{"formula": "FrCs2TaO4", "sg": "I-42m", "xc": "hybrid DFT (HSE06)", "mass density [g cm⁻³]": 5.685, "mean distance to the closest neighbouring atom [Å]": 2.315, "length of lattice vector a [Å]": 7.237, "lattice constant c [Å]": 8.186, "mean Cs-site bond distance (CN = 4) [Å]": 2.930}
{"formula": "LuTiAl6", "sg": "P-6m2", "xc": "DFT (r2SCAN)", "mass density [g cm⁻³]": 4.744, "mean distance to the closest neighbouring atom [Å]": 2.795, "length of lattice vector a [Å]": 5.761, "lattice constant c [Å]": 4.686, "mean Lu-site bond distance (CN = 12) [Å]": 2.909}
{"formula": "Zn2TiSnO6", "sg": "R3", "xc": "hybrid DFT (HSE06)", "mass density [g cm⁻³]": 6.108, "mean distance to the closest neighbouring atom [Å]": 1.952, "length of lattice vector a [Å]": 5.178, "lattice constant c [Å]": 13.81, "mean Sn-site bond distance (CN = 6) [Å]": 2.063}
{"formula": "In3AlN3Sb", "sg": "P3m1", "xc": "DFT (r2SCAN)", "mass density [g cm⁻³]": 6.082, "mean distance to the closest neighbouring atom [Å]": 2.147, "length of lattice vector a [Å]": 3.686, "lattice constant c [Å]": 12.42, "mean Sb-site bond distance (CN = 4) [Å]": 2.653}
{"formula": "LaAuGa3", "sg": "I4mm", "xc": "DFT (r2SCAN)", "mass density [g cm⁻³]": 8.814, "mean distance to the closest neighbouring atom [Å]": 2.685, "length of lattice vector a [Å]": 4.384, "lattice constant c [Å]": 10.69, "mean Au-site bond distance (CN = 5) [Å]": 2.555}
{"formula": "ZrPd6Pt2", "sg": "Immm", "xc": "DFT (r2SCAN)", "mass density [g cm⁻³]": 13.37, "mean distance to the closest neighbouring atom [Å]": 2.786, "length of lattice vector a [Å]": 3.944, "b lattice parameter [Å]": 8.367, "lattice constant c [Å]": 8.432, "Pt–neighbour distance averaged over the 12 closest atoms [Å]": 2.798}
{"formula": "Mn5Al", "sg": "P4/mmm", "xc": "DFT (r2SCAN)", "remark": "doubtful", "mass density [g cm⁻³]": 6.362, "mean distance to the closest neighbouring atom [Å]": 2.555, "length of lattice vector a [Å]": 2.988, "lattice constant c [Å]": 8.819, "mean radius of the first coordination shell around the manganese site [Å]": 2.674}
{"formula": "MnFe3Au2C2", "sg": "Pm", "xc": "DFT (r2SCAN)", "mass density [g cm⁻³]": 11.40, "mean distance to the closest neighbouring atom [Å]": 2.140, "length of lattice vector a [Å]": 5.000, "b lattice parameter [Å]": 2.885, "lattice constant c [Å]": 6.681, "conventional-cell β [°]": 104.6}
{"formula": "Sc2Pb", "sg": "P63/mmc", "xc": "DFT (r2SCAN)", "mass density [g cm⁻³]": 7.036, "mean distance to the closest neighbouring atom [Å]": 3.001, "length of lattice vector a [Å]": 5.104, "lattice constant c [Å]": 6.216, "mean Pb-site bond distance (CN = 11) [Å]": 3.186}
{"formula": "NbCu2Zn3", "sg": "P4/mmm", "xc": "DFT (r2SCAN)", "mass density [g cm⁻³]": 8.490, "mean distance to the closest neighbouring atom [Å]": 2.570, "length of lattice vector a [Å]": 2.853, "lattice constant c [Å]": 9.997, "mean Cu-site bond distance (CN = 8) [Å]": 2.527}
{"formula": "NaLiLaYTe4", "sg": "P2/m", "xc": "DFT (r2SCAN)", "mass density [g cm⁻³]": 5.004, "mean distance to the closest neighbouring atom [Å]": 3.133, "length of lattice vector a [Å]": 7.720, "b lattice parameter [Å]": 4.494, "lattice constant c [Å]": 7.796, "conventional-cell β [°]": 109.5}
{"formula": "Ba2SrCdS4", "sg": "Cmmm", "xc": "DFT (r2SCAN)", "mass density [g cm⁻³]": 4.287, "mean distance to the closest neighbouring atom [Å]": 2.931, "length of lattice vector a [Å]": 8.641, "b lattice parameter [Å]": 12.64, "lattice constant c [Å]": 4.275, "mean Cd-site bond distance (CN = 6) [Å]": 3.027}
{"formula": "CdLaZnIn2", "sg": "I-4m2", "xc": "DFT (r2SCAN)", "mass density [g cm⁻³]": 7.333, "mean distance to the closest neighbouring atom [Å]": 2.919, "length of lattice vector a [Å]": 4.567, "lattice constant c [Å]": 11.87, "mean Cd-site bond distance (CN = 4) [Å]": 2.780}
{"formula": "LaAgAl6", "sg": "P4/mmm", "xc": "DFT (r2SCAN)", "mass density [g cm⁻³]": 4.170, "mean distance to the closest neighbouring atom [Å]": 2.701, "length of lattice vector a [Å]": 4.469, "lattice constant c [Å]": 8.149, "mean La-site bond distance (CN = 16) [Å]": 3.444}
{"formula": "HfZr3Ga4", "sg": "Cm", "xc": "DFT (r2SCAN)", "mass density [g cm⁻³]": 7.971, "mean distance to the closest neighbouring atom [Å]": 2.662, "length of lattice vector a [Å]": 7.853, "b lattice parameter [Å]": 7.624, "lattice constant c [Å]": 5.454, "conventional-cell β [°]": 111.1}
{"formula": "ZrGaZn2", "sg": "I4/mmm", "xc": "DFT (PBEsol)", "mass density [g cm⁻³]": 7.341, "mean distance to the closest neighbouring atom [Å]": 2.800, "length of lattice vector a [Å]": 3.960, "lattice constant c [Å]": 8.415, "mean Zn-site bond distance (CN = 12) [Å]": 2.859}
{"formula": "TiRu6P4", "sg": "P-6m2", "xc": "DFT (r2SCAN)", "mass density [g cm⁻³]": 8.740, "mean distance to the closest neighbouring atom [Å]": 2.357, "length of lattice vector a [Å]": 6.839, "lattice constant c [Å]": 3.650, "mean Ti-site bond distance (CN = 12) [Å]": 2.902}
{"formula": "Ba2Sr4Ni2SO7", "sg": "P-1", "xc": "DFT (PBEsol)", "mass density [g cm⁻³]": 5.228, "mean distance to the closest neighbouring atom [Å]": 2.195, "length of lattice vector a [Å]": 6.850, "b lattice parameter [Å]": 6.922, "lattice constant c [Å]": 6.951, "mean O NN distance [Å]": 1.931}
{"formula": "WPtS2Se2", "sg": "C2/m", "xc": "r²SCAN+rVV10", "mass density [g cm⁻³]": 8.198, "mean distance to the closest neighbouring atom [Å]": 2.465, "W–neighbour distance averaged over the 6 closest atoms [Å]": 2.457}
{"formula": "NaMgBi", "sg": "R-3m", "xc": "DFT (r2SCAN)", "mass density [g cm⁻³]": 4.749, "mean distance to the closest neighbouring atom [Å]": 3.013, "length of lattice vector a [Å]": 4.938, "lattice constant c [Å]": 25.46, "mean Bi-site bond distance (CN = 8) [Å]": 3.082}
{"formula": "Sr2OIBr", "sg": "Ima2", "xc": "DFT (r2SCAN)", "mass density [g cm⁻³]": 4.371, "mean distance to the closest neighbouring atom [Å]": 2.723, "length of lattice vector a [Å]": 6.371, "b lattice parameter [Å]": 12.51, "lattice constant c [Å]": 7.592, "I–neighbour distance averaged over the 10 closest atoms [Å]": 3.694}
{"formula": "NbVMo4", "sg": "Cmmm", "xc": "DFT (r2SCAN)", "mass density [g cm⁻³]": 9.379, "mean distance to the closest neighbouring atom [Å]": 2.713, "length of lattice vector a [Å]": 4.441, "b lattice parameter [Å]": 9.459, "lattice constant c [Å]": 4.448, "mean V-site bond distance (CN = 8) [Å]": 2.733}
{"formula": "ZrPtS3Te", "sg": "P3m1", "xc": "r²SCAN+rVV10", "mass density [g cm⁻³]": 6.208, "mean distance to the closest neighbouring atom [Å]": 2.532, "length of lattice vector a [Å]": 3.653, "lattice constant c [Å]": 11.80, "mean Pt-site bond distance (CN = 6) [Å]": 2.415}
{"formula": "RbPdH3", "sg": "P63/mmc", "xc": "DFT (PBEsol)", "mass density [g cm⁻³]": 4.078, "mean distance to the closest neighbouring atom [Å]": 2.036, "length of lattice vector a [Å]": 5.918, "lattice constant c [Å]": 5.234, "mean Rb-site bond distance (CN = 6) [Å]": 2.997}
{"formula": "MgTiPdIn", "sg": "P4mm", "xc": "DFT (r2SCAN)", "mass density [g cm⁻³]": 6.697, "mean distance to the closest neighbouring atom [Å]": 2.781, "length of lattice vector a [Å]": 3.116, "lattice constant c [Å]": 7.493, "mean Pd-site bond distance (CN = 12) [Å]": 2.858}
{"formula": "HfNbV2C4", "sg": "Pmm2", "xc": "DFT (r2SCAN)", "mass density [g cm⁻³]": 8.382, "mean distance to the closest neighbouring atom [Å]": 2.131, "length of lattice vector a [Å]": 3.078, "b lattice parameter [Å]": 4.390, "lattice constant c [Å]": 6.177, "mean V-site bond distance (CN = 6) [Å]": 2.149}
{"formula": "MnRh2Ti", "sg": "Fm-3m", "xc": "DFT (r2SCAN)", "mass density [g cm⁻³]": 8.941, "mean distance to the closest neighbouring atom [Å]": 2.650, "length of lattice vector a [Å]": 6.120, "mean Ti-site bond distance (CN = 8) [Å]": 2.650}
{"formula": "Li3InAl2Te6", "sg": "I-4", "xc": "DFT (r2SCAN)", "mass density [g cm⁻³]": 4.232, "mean distance to the closest neighbouring atom [Å]": 2.679, "length of lattice vector a [Å]": 6.425, "lattice constant c [Å]": 36.32, "mean Te-site bond distance (CN = 4) [Å]": 2.731}
{"formula": "NaHTe", "sg": "P21/m", "xc": "hybrid DFT (HSE06)", "mass density [g cm⁻³]": 3.448, "mean distance to the closest neighbouring atom [Å]": 2.051, "length of lattice vector a [Å]": 4.477, "b lattice parameter [Å]": 4.950, "lattice constant c [Å]": 6.730, "conventional-cell β [°]": 101.7}
{"formula": "Sr2BiTaO6", "sg": "C2/m", "xc": "DFT (r2SCAN)", "mass density [g cm⁻³]": 7.428, "mean distance to the closest neighbouring atom [Å]": 2.128, "length of lattice vector a [Å]": 10.14, "b lattice parameter [Å]": 5.917, "lattice constant c [Å]": 5.974, "conventional-cell β [°]": 124.4}
{"formula": "In3BSbAs3", "sg": "Amm2", "xc": "DFT (r2SCAN)", "mass density [g cm⁻³]": 5.644, "mean distance to the closest neighbouring atom [Å]": 2.394, "length of lattice vector a [Å]": 4.159, "b lattice parameter [Å]": 8.320, "lattice constant c [Å]": 11.94, "mean B-site bond distance (CN = 4) [Å]": 2.304}
{"formula": "sodium metaborate", "sg": "I-42d", "lab value": "NaBO2 (R-3c): density = 2464 kg/m³ (298 K)", "xc": "DFT (r2SCAN)", "mass density [g cm⁻³]": 3.236, "mean distance to the closest neighbouring atom [Å]": 1.687, "length of lattice vector a [Å]": 4.607, "lattice constant c [Å]": 6.363, "mean Na-site bond distance (CN = 4) [Å]": 2.267}